{"formula": "Li5AlH8", "sg": "Cmmm", "xc": "DFT-r2SCAN", "ΔH_f [eV/atom]": -0.36}
{"formula": "NaCaCl3", "sg": "R-3", "xc": "DFT-r2SCAN", "ΔH_f [eV/atom]": -2.48}
{"formula": "NiMnSc2O6", "sg": "R3", "xc": "r²SCAN+U", "ΔH_f [eV/atom]": -2.76}
{"formula": "TlBiSe2", "sg": "R-3m", "xc": "r²SCAN+rVV10", "ΔH_f [eV/atom]": -0.51}